- hydroxylated α-cristobalite SiO2(101) (4.9 single silanols/nm²), reaction O-H* + SiMe3(NMe2) → O-SiMe3* + HNMe2 (SiMe3(NMe2) = (dimethylamino)trimethylsilane), 1.63 nm² of surface per supercell: r²SCAN+rVV10 d(Si–O) of the new bond in the product 1.66 Å
- a-HfO2 with a surface OH coverage of 6.7 per nm², reaction O-H* + SiMe3(NMe2) → O-SiMe3* + HNMe2 (SiMe3(NMe2) = (dimethylamino)trimethylsilane), 1.19 nm² of surface per supercell: r²SCAN+rVV10 (remark: one patch of a glass that a learned potential made; other bonds change too) d(Si–O) of the new bond in the product 1.64 Å
- α-phase Al2O3(0001) surface after hydroxylation, with an areal density of bridging OH of 15.3 nm⁻², reaction O-H* + SiMe3(NC4H8) → O-SiMe3* + pyrrolidine (first ligand exchange), slab model with a 1.37 nm² lateral cell: r²SCAN+rVV10 d(Si-O) of the new bond, product 1.66 Å
- dimer-reconstructed Si(100)-(2×1) surface with each dimer atom capped by one H, etch step (*Si)Si(OH)3 + H2O2(g) → *Si(OH) + Si(OH)4(g) (H2O2 breaking the last Si-Si back bond; once the site has reacted with 2 H2O), periodic surface cell, 1.18 nm² in area: r²SCAN+rVV10 bond length of the newly formed Si–O bond in the product state 1.67 Å
- β-Si3N4(0001) (NH2: 6.0 nm⁻², NH: 6.0 nm⁻²), etch step (*N)2(*NH)SiF + H2O(g) → (*N)2SiF(OH)···*NH2 (H2O adding across the Si-N back bond (to *NH); biaxially strained by +2%), simulation box with 1.56 nm² in-plane area: r²SCAN+rVV10 d(Si–O) of the new bond in the product 1.73 Å, d(N–H) of the new bond in the product 1.02 Å